Computed values

r2SCAN linear response run on TcCuO3 (Cc) finished: magnon bandwidth by linear response = 154 meV, Curie-Weiss temperature by linear response = -536 K, magnon speed by linear response = 53.7 km/s, mean-field Néel temperature by linear response = 533 K
r2SCAN linear response run on Cu3La2Ca2O8 (I4/mmm) (remark: above the gap, and may be far too high) finished: magnon bandwidth by linear response = 589 meV
r2SCAN linear response run on Co2O3 (C2/m) finished: magnon bandwidth by linear response = 104 meV, Curie-Weiss temperature by linear response = -625 K, magnon speed by linear response = 39.3 km/s, mean-field Néel temperature by linear response = 668 K